Calculated properties

* BaCaHgP2 (P1), P1 order with 50% unlike pairs: PET-MAD-S 1.6+D3(BJ) (machine-learned potential) relative energy vs. Cmc21 ordering 99.58 meV/atom